Computed values

LiRuBr<sub>6</sub> (No. 148) / SevenNet-l3i5 (machine-learned potential) (remark: not the ground state) / E<sub>f</sub>: -0.6 eV atom⁻¹
Cd<sub>6</sub>Se<sub>3</sub>TeS<sub>2</sub> (No. 157) / PET-MAD-S 1.6 (machine-learned potential) / E<sub>f</sub>: -0.7 eV atom⁻¹
MgCd2Zn3Te6 (P3m1) / DFT (PBEsol) / E<sub>f</sub>: -0.4 eV atom⁻¹
KSnP (No. 160) / HSE06 hybrid DFT / E<sub>f</sub>: -0.4 eV atom⁻¹
Co<sub>2</sub>NiRu<sub>5</sub> (No. 139) / RPA@PBEsol (remark: doubtful: it includes the strain energy of another functional's geometry) / E<sub>f</sub>: 0.2 eV atom⁻¹
MgYAu<sub>2</sub>Cd<sub>2</sub> (No. 164) / r²SCAN+D3(BJ)-ATM+SOC / E<sub>f</sub>: -0.5 eV atom⁻¹
CrMoPt8 (P4/m) / DFT (PBEsol) / E<sub>f</sub>: -0.2 eV atom⁻¹
MgLaSn (No. 139) / r2SCAN meta-GGA / E<sub>f</sub>: -0.7 eV atom⁻¹
Ru2Cu3 (I4/mmm) / rev-vdW-DF2 / E<sub>f</sub>: 0.3 eV atom⁻¹
CsIrTe<sub>2</sub> (No. 164) / r²SCAN+D3(BJ)-ATM / E<sub>f</sub>: -0.6 eV atom⁻¹
Lu<sub>3</sub>NbN<sub>4</sub> (No. 65) / r²SCAN+SOC (remark: doubtful: it includes the strain energy of another functional's geometry) / E<sub>f</sub>: -1.8 eV atom⁻¹
ordered Sr<sub>1.5</sub>Ca<sub>0.5</sub>Ga (No. 123) / SevenNet-0 (machine-learned potential) / E<sub>f</sub>: -0.2 eV atom⁻¹